formula & space group & case & functional & hydrogen adsorption energy E_ads at the HSE06-D4 level [eV] & adsorption energy E_ads of CO calculated using HSE06 with the D4 dispersion correction [eV] & hydrogen adsorption energy minus CO adsorption energy from HSE06 with the D4 dispersion correction [eV] \\
\hline
rocksalt yttrium monophosphide & Fm3̄m, No. 225 & (100) slab & the study of adsorption in HSE06+D4 (starting from r2SCAN's structures) & 0.62 & -0.55 & 1.18 \\